First-principles data

formula & space group & system & functional & remark & result \\
\hline
SiH3SiH2 adsorbed on (100)-oriented, Co/Si-terminated CoSi after prior adsorption of 4.3 PF3 per nm² & - & in-plane cell area 1.17 nm² & RPBE//rev-vdW-DF2 & the same calculation in rev-vdW-DF2 missed its lab check on clean surfaces & formation energy w.r.t. SiH4(g) + H2(g) 0.49 eV; adsorption energy relative to that on the clean surface (positive = destabilized) 1.99 eV \\
HZO & Pc & substitutional Ga on the Hf site paired with substitutional La on the Zr site, polar orthorhombic phase, Hf and Zr in alternate (001) planes, charge -1, spin 1/2, about C1 symmetry, nucleus: O with 1 Hf at 2.12 Å, 1 O at 2.13 Å and 2 Zr at 2.15 to 2.19 Å, with the most spin & HSE06 & this charge is never the stable one & ¹⁷O hyperfine coupling (A_xx + A_yy + A_zz)/3 -69.5 MHz; ¹⁷O dipolar hyperfine coupling T (A∥ = a_iso + 2T) -83.2 MHz; ¹⁷O NQCC -7.51 MHz; EFG asymmetry (V_xx − V_yy)/V_zz 0.24; Voronoi spin population of the atom 0.505 electrons; PAW-sphere s spin population of the atom 0.012 electrons \\
amorphous phase of In-Ga-Zn-O with 2:1:2 cation stoichiometry & - & O atom (bonded to 1 In and 3 Zn; 2.79 Å from the defect) at an O vacancy with one H 2.2 Å away (charge -1; as H on metal; the missing O was bonded to 1 In and 3 Zn; the metals nearest to the vacant site are Zn at 1.5 Å, In at 1.9 Å, Zn at 2.4 Å, Zn at 2.5 Å and Zn at 3.7 Å) & HSE06 on r²SCAN geometries & such values missed their lab check; a learned potential made the glass; metals trap two of the electrons, and in HSE06 such forms are almost never as stable as charge +1 & oxygen-17 quadrupolar coupling C_Q 4.61 MHz \\
C-type yttrium(III) oxide & - & substitutional Cu on the Y site, charge -1, spin 1/2, on the Y site with 6 O at a mean 2.28 Å, about C1 symmetry, nucleus: Cu with 4 O at 1.96 to 2.13 Å, part of the defect and with the most spin & HSE06 & - & Voronoi spin population of the atom 0.740 electrons; PAW-sphere s spin population of the atom 0.004 electrons; d-projected spin magnetization within the atom's PAW sphere 0.748 electrons \\